Simulation summary

- Ag2SiTeSe2 (Imm2): GGA-PBEsol Ag2SiTe3–Ag2SiSe3 mixing energy (Imm2 endmembers as reference) -15.55 meV atom⁻¹